DFT results

crystal	symmetry	system	theory	remark	net magnetic moment of the simulation cell (spin only) [μ_B]	largest on-site spin moment [μ_B]
Sr3ScCrO6	R-3c	Ba substituting for Sr, 16.7% Ba	rSCAN	not the ground state	6	2.774